Calculated properties

1. rhombohedral Cu2Cr3TaS8 (space group R-3m): DFT-LDA (remark: not the ground state; doubtful: it includes the strain energy of another functional's geometry) heat of formation -0.73 eV/atom